DFT (PBEsol) gives orthorhombic BaSr2Pd2(110) surface (Cmc21) (t_film = 13.2 Å) a density of states N(E) averaged over approximately E_F ± 0.2 eV of 0.505 states/eV per atom.
DFT (PBEsol) predicts that the point defect Lu_In (11-fold site) in trigonal Ni2In3 (P-3m1) (substituted fraction x = 1/18) has a substitution energy E_sub of -0.41 eV.
DFT (PBEsol) predicts that a (110) film of SrLaAgIn (about 8 Å thick, with Zn for the outermost In) has an average distance from each atom to its closest neighbor of 3.176 angstrom, a height difference Δz between the highest and lowest atoms of 5.793 angstrom and a nearest-neighbour distance from a substitution site to the rest of the slab of 3.104 angstrom.
HSE06 hybrid DFT predicts that cubic Pt3Al has a density of states N(E) averaged over approximately E_F ± 0.4 eV of 0.486 states/eV per atom.
DFT (PBEsol) predicts that tetragonal Ba4Mg3(101) surface (I4/mmm) (t_film = 12.5 Å) has a WF of 2.55 eV.
optB88-vdW gives Mn6GeGa (Amm2) a magnetic moment per atom of 1.14 μB/atom.
SCAN+rVV10 gives the point defect Au_Pt in a sheet of PtPdTe3S (substituted fraction x = 1/4) (remark: doubtful) a WF of 4.40 eV.
DFT-LDA gives Pt2AuZn (P4/mmm) a density of states N(E) averaged over approximately E_F ± 0.4 eV of 0.434 states/eV per atom.
MACE-MPA-0 (machine-learned potential) predicts that HgPbGe4Se4Te2 (Cm) has an atomic volume of 26.3 Å³ per atom.
EV93 predicts that the point defect Mg_Hf in monoclinic HfO2 (P21/c) (Mg doping level: 25%) has a total spin moment per cell of 2 Bohr magnetons and a highest spin magnetic moment among all atomic sites of 0.549 Bohr magnetons.
r2SCAN meta-GGA predicts that trigonal V2CoNi2Si4(11-20) surface (P3m1) (t_film = 3.8 Å) has a WF of 4.56 eV.
r2SCAN meta-GGA predicts that the point defect V_Ni[0] in tetragonal Zr2PdNiCu2Ga2 (P-4m2) (32-atom simulation cell) has a density of states N(E) averaged over approximately E_F ± 0.4 eV of 0.426 states/eV per atom.
PET-OMAD-S (machine-learned potential) predicts that tetragonal Sc3RuAg2 (P4/mmm) has an atomic volume of 18.1 Å³ per atom.
MACE-MPA-0 (machine-learned potential) predicts that the (010) surface of V2Rh3 (Immm) (7.1 Å film) has a surface energy γ of 2.34 J m-2.
r2SCAN meta-GGA predicts that monoclinic Rb2CaZn2SeS3 (Cm) has an atomic volume of 25.9 Å³ per atom.
HSE12 gives rhombohedral AlP3(10-11) surface (R-3m) (t_film = 10.2 Å) a conduction band minimum below the vacuum level of 3.79 eV.
SevenNet-l3i5 (machine-learned potential) predicts that Ca3V2O8 (R-3m) has an elastic stiffness c11 of 109.6 GPa, an elastic stiffness c12 of 58.23 GPa, an elastic stiffness c13 of 79.03 GPa, an elastic stiffness c33 of 226.6 GPa and an elastic stiffness c44 of -48.12 GPa.
HSE06 hybrid DFT predicts that the (11-20) surface of ScNbN2 (P63/mmc) (7.6 Å film) (remark: doubtful: the k-points may have missed a band edge, or a crossing of bands) has an ionization energy of 3.40 eV.
DFT (PBEsol) gives the point defect Zr_Mg[0] in tetragonal Mg4Zr5 (I4/mmm) (27-atom simulation cell, Zr-rich chemical potentials) a formation enthalpy of 0.09 eV.
MS-B86bl predicts that rhombohedral Sr2PtAl(11-20) surface (R3m) (t_film = 4.3 Å) (remark: doubtful) has a density of states N(E) averaged over approximately E_F ± 0.2 eV of 0.560 states/eV per atom.
DFT (PBEsol) gives orthorhombic La3Rh2InGa2 (Amm2) a ρ of 7.815 g/cc, an average distance from each atom to its closest neighbor of 2.789 angstrom, a unit-cell parameter a of 4.039 angstrom, a b of 13.20 angstrom, a c lattice constant of 6.991 angstrom and an average bond length from In to its 10 closest atoms of 3.240 angstrom.
HSE06 hybrid DFT gives the point defect Zn_Ga in tetragonal LaRhGa (P4/nmm) (substituted fraction x = 1/8) a density of states N(E) averaged over approximately E_F ± 0.4 eV of 0.572 states/eV per atom.
HSE06 hybrid DFT predicts that the (110) surface of NbCo2Ga (Fm-3m) (8.3 Å film) has a density of states N(E) averaged over approximately E_F ± 0.2 eV of 0.371 states/eV per atom, a spin polarisation of the electronic states near the Fermi level of 19.91 % and a highest spin magnetic moment among all atomic sites of 1.642 Bohr magnetons.
HSEsol predicts that monoclinic NiRh7Pd2 (C2) has a density of states N(E) averaged over approximately E_F ± 0.4 eV of 0.632 states/eV per atom, a spin polarisation of the electronic states near the Fermi level of -40.96 % and a highest spin magnetic moment among all atomic sites of 1.450 Bohr magnetons.
GAM predicts that tetragonal Ta5Nb3Mn4In4 (I4mm) has a density of states N(E) averaged over approximately E_F ± 0.4 eV of 0.810 states/eV per atom.
DFT (PBEsol) gives the point defect Sc_Sn in tetragonal ZnSnBi2 (I-42d) (substituted fraction x = 1/8) a substitution energy E_sub of 0.01 eV.
MACE-MPA-0 (machine-learned potential) predicts that monoclinic Ta5Co(100) surface (C2/m) (t_film = 9.6 Å) has a surface energy γ of 2.65 J m-2.
r2SCAN meta-GGA predicts that the point defect Ti_Mo in A15 Mo3Ir (substituted fraction x = 1/24) has a density of states N(E) averaged over approximately E_F ± 0.4 eV of 1.016 states/eV per atom.
r2SCAN meta-GGA predicts that hexagonal CrNiP (P-62m) has a density of states N(E) averaged over approximately E_F ± 0.4 eV of 0.429 states/eV per atom, a spin polarisation of the electronic states near the Fermi level of 31.50 % and a highest spin magnetic moment among all atomic sites of 3.018 Bohr magnetons.
PBEsol+DMFT predicts that rhombohedral Sc2FeCo3 (R-3m) has a largest persistent d-electron local moment in the paramagnet of 1.440 Bohr magnetons and a maximum equal-time d-shell moment of 2.178 Bohr magnetons.
HSE06 hybrid DFT predicts that the point defect V_Zn[0] in orthorhombic BaCaZnTe3 (Cmcm) (36-atom simulation cell) (remark: doubtful) has a total spin moment per cell of 2 Bohr magnetons.
HSE06 hybrid DFT predicts that the point defect Ru_Ta (6-fold site) in hexagonal Ta4AlC3 (P63/mmc) (Ru doping level: 12.5%) has a density of states N(E) averaged over approximately E_F ± 0.4 eV of 0.264 states/eV per atom.